Computed values

SnSb2Te4 [R-3m, rhombohedral], two-dimensional structure, 1-layer / TPSS (remark: doubtful: it includes the strain energy of another functional's geometry) / formation enthalpy -0.2 eV/atom
Sr2HfZrO6 [P4/mcc, tetragonal] / MACE-MPA-0 (machine-learned potential) / formation enthalpy -3.5 eV/atom
ordered AlAs0.5Sb0.5 [R3m, rhombohedral] / PET-OMat-S+D3(BJ) (machine-learned potential) / formation enthalpy -0.2 eV/atom
MoSeS [C2/m, monoclinic] / optB86b-vdW (remark: doubtful: it includes the strain energy of another functional's geometry) / formation enthalpy -0.9 eV/atom
ordered CdSe0.5Te0.5 [P3m1, trigonal] / revPBE / formation enthalpy -0.5 eV/atom
ordered Ge0.5Si0.5O2 [I41md, tetragonal] / PBE (remark: doubtful: it includes the strain energy of another functional's geometry) / formation enthalpy -2.1 eV/atom
BeCd2 [C2/c, monoclinic] / r2SCAN (remark: doubtful: it includes the strain energy of another functional's geometry) / formation enthalpy 0.3 eV/atom
HfZrSe3Te [Pm, monoclinic] / PBE+D3(BJ) / formation enthalpy -1.2 eV/atom
HfSnS2Se2 [Pm, monoclinic] / SevenNet-0+D3(BJ) (machine-learned potential) / formation enthalpy -1.0 eV/atom
In2Al2Se5S [C2] / PET-MAD-S 1.6 (machine-learned potential) / formation enthalpy -0.8 eV/atom
GeO2 [R32, rhombohedral] / MACE-MPA-0 (machine-learned potential) / formation enthalpy -1.8 eV/atom [experiment: GeO2 (hexagonal, P3121): formation enthalpy -132.6 kcal/mol]
NbV3O8 [Pmm2, orthorhombic] / PBEsol / formation enthalpy -2.4 eV/atom
MoPb2 [P6222, hexagonal] / PBE (remark: doubtful: it includes the strain energy of another functional's geometry) / formation enthalpy 0.7 eV/atom
GeSiCSn [Cm] / r2SCAN / formation enthalpy 0.4 eV/atom
TiMo5 [P2/m] / PET-OMat-S (machine-learned potential) / formation enthalpy -0.1 eV/atom
Si3Ge2Sn [Imm2, orthorhombic] / PW91 (remark: doubtful: it includes the strain energy of another functional's geometry) / formation enthalpy 0.1 eV/atom